Computed values

r²SCAN+D3(BJ)-ATM gives the (110) surface of indium tin sulfide (In2SnS) (I-42d, #122) (6.6 Å film) a valence band maximum below the vacuum level of 4.55 eV.